Within our DFT code (r2SCAN), a 2:1 CN:P mixed monolayer on the carbon face of cubic (3C) SiC(111) strained by −2.3% is found to have an ionisation potential of 10.3 eV and an electron affinity of 8.77 eV. Within r2SCAN+rVV10, HgSrBaTe3 (Pnma) is found to have a heat of formation of -1.39 eV/atom. Sb in GaN was studied in VASP (PBE+U), where its defect level above the VBM equals 0.8243 eV, its energy of the luminescence band equals 2.20 eV and its radiative capture coefficient Cn equals 2.43 10⁻¹³ cm³/s. Cu3Pt-coated copper (111) at 150 °C under a strain of −2% was studied in RPBE harmonic vibrations, where its C-O stretch freq. (CO, top site) equals 2052 cm⁻¹. Si: silicon with 3 B added and 2 Si removed, in charge state −1, structure 8c7cc3 was studied in r²SCAN, where its relative energy (starting structure = 0) equals -0.88 eV. thortveitite-type calcium pyroarsenate (C2/m) was studied in r²SCAN, where its mean atomic volume equals 14.4 Å³ per atom. Within an optimally tuned hybrid (PBE-based), SnThCl6 (P-6) is found to have a tuned fraction of short-range exact exchange of 37.5 % and a Wannier spread Ω of the orbital used for tuning of 2.35 Å². In experiments on PdMgF6 (R-3), the density is 4.21 g/cm³ (LiSbF6 type, X-ray). PdMgF6 (R-3) was studied in r²SCAN, where its ρ_calc equals 4.23 g/cc, its decomposition energy (negative if stable) equals -69 meV per atom and its cohesive energy per atom equals 3.74 eV/atom.